1. complex of a 4-fold coordinated vacancy with neighboring Al and Mg atoms in HfO$_{2}$ for Δμ(O) = −2 eV: VASP (PBEsol, Makov-Payne) adiabatic detrapping energy of the first captured electron 0.249 eV, first-electron lattice relaxation energy E$_{rel}$ 1.11 eV, correlation energy (U) 0.241 eV